Simulation summary

RPBE//rev-vdW-DF2 gives the reaction TiCl4* → TiCl3* + Cl* on Si-terminated C54-TiSi2(111) precovered with 5.9 Cl per nm² (slab area 1.36 × 10⁻¹⁴ cm² per cell) (remark: the surface itself rearranges; the layer rearranges into a higher form than its reference, and a lower one may exist; the reactant is unbound in this method, so this means little) an activation energy (E_a) relative to the adsorbed reactant state of 0.47 eV.
vdW-DF2 predicts that N2H4 on unpassivated, bare Cu(111) (1.14 intact molecules per nm²) has a d_min(N_ads-Cu_surf) of 2.35 Å.
r²SCAN on r²SCAN+rVV10 geometries predicts that a surface Mo atom (bonded to 10 Mo, and to N of the adsorbate; 0.1 Å above the adsorbate-free surface's top heavy atom) beside the adsorbed product of the step NMe2* → MeN=CH2* + H* (earlier: NMe2 is adsorbed alone) on pristine molybdenum (110) substrate (coverage 0.89 × 10¹⁴ cm⁻²) (remark: the product may have lower forms) has an initial-state Bader charge of Mo (no core hole) of 0.25 e and a QTAIM charge of Mo in the presence of the core hole, including the hole's charge of -0.19 e.
r²SCAN+rVV10 gives N2H4 adsorbed on the (0001) face of β-Si3N4 carrying 6.0 × 10¹⁴ cm⁻² OH and 6.0 × 10¹⁴ cm⁻² NH (0.67 intact molecules per nm²) (remark: the surface is metastable, as it has a lower form) a q_ads (Bader, net) of 0.11 e and a change in vacuum level on adsorption of -1.07 eV.
PBE0-D3(BJ)//ωB97X-D3(BJ) gives the gas-phase silylation Ir(acac)(CO)2 + SiHCl3 → Ir(SiCl3)(CO)2 + Hacac (Hacac: acetylacetone (enol), acac: acetylacetonate) (remark: not checked against measurements) an enthalpy of the singlet transition state for step 2 of 2 relative to the separated reactants at 298 K of 76.9 kJ/mol.
r²SCAN+rVV10 gives a parallel bilayer of CdBr2 on InSe midway between AbbA BcA and AbbA CaB stacking (bottom-up stacking notation, uppercase anions, strained into a commensurate 1×1 cell) (remark: not checked against measurements) a stacking energy ΔE referenced to AbbA BcA of 15.48 meV per unit cell, a vertical separation between the closest atomic planes of neighboring layers of 3.305 Å and a ΔV (top vacuum − bottom vacuum) of 60.4 mV.
r²SCAN predicts that the Sn(Ga)–Li(Zn) pair in indium gallium zinc oxide (P2/m) (ordered cations, ground-state configuration in each charge state) (remark: not checked against measurements) has a minimum principal component of the elastic dipole tensor for q = 0 (positive = expansive) of 5.5 eV, a second-largest principal component of the elastic dipole tensor for charge state 0 (positive if the defect expands the lattice) of 5.8 eV and a largest principal value of the elastic dipole tensor in charge state 0 (positive for lattice expansion) of 6.0 eV.
rev-vdW-DF2 gives inward diffusion of F at the Al-terminated RuAl(100) surface (1.4 F atoms/nm², from its most stable site on the surface to that up to 2.15 Å deep) (remark: not checked against measurements; the saddle leads to a state with a displaced host atom) a preexponential factor A at 300 °C of 3.9e+11 s⁻¹.
DD-PBE0 on HSE06 geometries gives Ni(i) in gallium(III) nitride (charge +2, spin 1, about C3v symmetry, nucleus: Ga with 4 N at 1.91 to 2.01 Å and 1 Ni at 2.63 Å, 2.63 Å from the atom with the most spin, mean of 3 alike) (remark: the isotropic part lacks core polarization) an isotropic hf interaction constant a of ⁶⁹Ga of -5.20 MHz and a ⁶⁹Ga anisotropic hyperfine parameter b (A∥ = a + 2b) of 0.80 MHz.
r²SCAN molecular dynamics predicts that the O recoil in hafnium dioxide (monoclinic baddeleyite structure, axes a < b < c, β = 99°, bonded to 4 Hf, 192-atom cell at 0 K, kicked along [-1 0.34 0.28], 20° from pointing at a bonded neighbour, on a line that passes 0.7 Å from the Hf atom 2.0 Å ahead, one trajectory after a recoil of 29.7 eV) (remark: the pseudopotentials are a few % off in the closest collision) has a t(E_pot,max) of 6.9 fs, a displacement of the primary knock-on atom from its lattice site at maximum potential energy of 1.06 Å, a minimum Hf–Hf distance reached in the cell of 2.91 Å, a minimum Hf–O pair separation r_min attained in the simulation box of 1.30 Å and a minimum O–O distance reached in the cell of 1.69 Å.
GGA-PBEsol predicts that Ca-substituted polar orthorhombic Hf0.5Zr0.5O2 with Ca on 3.12% of cation sites and 1.56% of the O sites vacant to compensate it ((001) layer, -3% biaxial strain, one quasi-random Zr16Hf15CaO63 structure, lowest polarization-inversion path found with no constraint on the path, 32 formula units) (remark: not checked against measurements; the path passes a structure below both polar states) has a transition-state energy for polarization switching, relative to the initial polar state of 23.5 meV per formula unit.
transition-state theory on r²SCAN+rVV10 gives the reaction Mo(C6H6)* + H2 → MoH(C6H6)* + H* (with that H on an atom that held the fragment) on amorphous Al2O3 with 7.2 OH per nm², carrying the product of Mo(C6H6)2 → Mo(C6H6)* + C6H6 (1.11 nm² cell, gas at 10 Pa) (remark: not checked against measurements; a lower path may exist; one patch of a glass that a learned potential made; the precursor's own reaction is doubtful; the product can fall back, so it assumes a further step that takes 1 s; the saddle may be that of another motion; the slab has a lower form; with estimated vibrations) a log10 of the net rate per site in s⁻¹ at 150 °C, ignoring competing reactions of -21.6, a log10 of the net rate per site in s⁻¹ at 250 °C, ignoring competing reactions of -19.6, a log10 of the net rate per site in s⁻¹ at 350 °C, ignoring competing reactions of -18.2 and a log10 of the net rate per site in s⁻¹ at 450 °C, ignoring competing reactions of -17.3.